Computed values

With rev-vdW-DF2, we obtain for O2 on Ir(111) with 2.9 preadsorbed PF3 per nm² (1.03 nm² cell) a shortest bond from adsorbate O to surface Ir of 1.98 Å and a O-O bond length within the adsorbate of 1.41 Å.